Computed values

DD-r2SCANH gives a zinc-for-cadmium substitution in CdInAsS [R3m, No. 160] (1 in 7) a calculated largest energy gap near the Fermi level of 1.069 eV and a calculated E<sub>gap</sub> (HOMO-LUMO) of 1.069 eV.